Q: What does hybrid DFT (HSE06) give for interstitial O near the interface of monoclinic ZrO2(001) on amorphous SiO2 (3.6 Å into the monoclinic ZrO2 from interface 1, bonded to 1 O + 3 Zr at charge +2, bonded to 3 Zr at charge -2) (remark: one site in one model; includes a wider rearrangement of the stack; the defect moves or rebonds away from this site; its depth differs with its charge; this method missed its lab check)?
A: The defect level (0/-2) measured from the valence band edge of monoclinic ZrO2 is 1.76 eV, the (0/-2) trap depth below the conduction band of monoclinic ZrO2 (E_C − E_T) is 3.45 eV, the (0/-2) charge transition level above the a-SiO2 VBM is 2.31 eV and the separation between the amorphous SiO2 conduction-band edge and the 0/-2 trap level, E_C − E_t is 5.16 eV.

Task: estimate the LAK on r2SCAN geometries result for an O atom (bonded to 3 Ga and 1 Zn; 3.18 Å from the defect) at interstitial H (charge -1; as a hydroxyl; nearest metals Ga at 2.4 Å, Ga at 2.5 Å, Ga at 2.6 Å, Ga at 2.8 Å and Zn at 3.0 Å) in amorphous gallium zinc oxide with an atomic Ga:Zn ratio of 2:1 (remark: such values missed their lab check; a learned potential made the glass; metals trap two of the electrons; includes a lasting rearrangement of the glass).
Answer: electric quadrupole coupling constant C_Q of the O-17 nucleus 2.46 MHz

Q: What does r2SCAN+rVV10 give for MeOH adsorbed on bare anatase TiO2(001) (coverage 0.78 per nm², reacted: split into CH3O (on Ti) and H (on O), 1 O-H bond opened) (remark: the real surface's reconstruction is left out; the surface is metastable, as it has a lower form; other products may be lower)?
A: The energy change on reactive adsorption of the gas-phase molecule (negative if exothermic) is -2.34 eV.

Task: estimate the r2SCAN+rVV10//rev-vdW-DF2 result for the reaction Al(CH3CH(CH2)CH3)(acac)* → Al(acac)* + CH3CH(CH2)CH3* on Al/Cu-terminated θ-CuAl2(101) (acac: acetylacetonate) (remark: the same calculation in rev-vdW-DF2 missed its lab check).
Answer: E_a from the adsorbed reactant 0.94 eV

Q: What does harmonic transition-state theory on rev-vdW-DF2 give for the reaction CHCCHCHCHC* → CHCCH* + CHCHC* on N/Ti-terminated TiN(100) (remark: this method missed its lab check on barriers)?
A: The log10 k_f(200 °C) in s⁻¹ is -2.7, the log10 k_f(300 °C) in s⁻¹ is 0.1, the log10 k_f(400 °C) in s⁻¹ is 2.1 and the log₁₀(k_−1/s⁻¹), reverse step, per site with θ = 1 for each reacting adsorbate, T = 300 °C is 8.6.

Q: What does PBEsol ΔSCF on r2SCAN+rVV10 geometries give for an O atom (in C2H5OSi; bonded to C and Si) of the adsorbed product of the step O-H* + (O)2Si(OEt)2* → (O)3Si(OEt)* + EtOH (earlier: Si(OEt)4 binds at O-H and loses OEt as EtOH, then the grafted group loses OEt as EtOH to another O-H) on am-SiO2 with a surface OH concentration of 4.1 per nm² (adsorption density 0.69 nm⁻²) (remark: its lab check passed, but had no case like this; one small patch, and a learned potential made the glass; the surface is metastable, as it has a lower form; the product may have lower forms)?
A: The O 1s core-level binding energy (CLBE, from the surface's pre-adsorption vacuum level, aligned to one measured peak) is 537.87 eV and the O 1s binding energy shift relative to the substrate peak is -0.29 eV.

Task: estimate the PBEsol on rescaled r2SCAN geometries result for Pd2Al3 in P-3m1 (remark: not checked against measurements).
Answer: area-normalised bulk conductance in the ballistic limit ([10-10] direction, 300 K) 0.570 ×10¹⁵ S/m²

Q: What does r2SCAN+rVV10 give for the ligand transfer F* + CCl4 → Cl* + CFCl3, which hands Cl to the added Al atom (originally bonded to 5 F) on α-AlF3(01-12) with one added AlF3 unit (1.92 nm² cell)?
A: The ZPE(TS) − ZPE(adsorbed state) is -0.03 eV, the ΔZPE of the transition state relative to the separated reactants is 0.00 eV, the ZPE contribution to the adsorption energy of the unreacted adsorbed state is 0.02 eV and the ZPE(separated products) − ZPE(separated reactants) is 0.01 eV.

Q: What does optB86b-vdW give for 5-layer MoS2 in AbA BaB CbC BcB CbC stacking (sites labeled bottom to top, uppercase for anions and lowercase for cations) (remark: not checked against measurements; this method probably binds layers somewhat too strongly)?
A: The interlayer binding energy E_b per interface is 25.31 meV/Å².

Q: What does PBEsol on HSE06 geometries give for Ga on Ge's site next to N on Ge's site in diamond-cubic Ge in Fd-3m (at the measured lattice, charge -1, spin 1/2, about C3v symmetry, nucleus: Ge with 4 Ge at 2.45 to 2.48 Å, 4.21 Å from the atom with the most spin, mean of 6 alike) (remark: the cell is far too small for this state; sensitive to the k-mesh; rough, as it's sensitive to the k-mesh; the isotropic part lacks core polarization)?
A: The ⁷³Ge Fermi contact hyperfine interaction is -17.6 MHz and the ⁷³Ge anisotropic hf coupling A_aniso (A∥ = A_iso + 2A_aniso) is -0.44 MHz.

Q: What does r2SCAN-D4//ωB97X-D3(BJ) give for gaseous Co(MeCp)(C4H6)⁻ (doublet, rearranged, anion of: (butadiene)(methylcyclopentadienyl)cobalt) (remark: a ground state's spin is unsure)?
A: The electronic energy of the quartet relative to the doublet is 0.48 eV.

Task: estimate the rev-vdW-DF2 result for the reaction H2* → 2 H* on Si-terminated MnP-type RhSi(011) (axes b < a < c) precovered with 12.6 Si per nm² (surface cell area 1.58 nm²) (remark: not checked against measurements; the search may have missed a lower arrangement of the layer).
Answer: ΔE_rxn (species adsorbed separately) -0.62 eV